First-principles data

Q: What does DFT (LDA) give for Y2ScGa6 (space group P6/mmm, no. 191)?
A: The density of states within about 0.2 eV of the Fermi level is 0.455 states/eV per atom.

Task: estimate the DFT-HSE06 result for MgNiZn (space group Imma).
Answer: density of states within about 0.2 eV of the Fermi level 0.304 states/eV per atom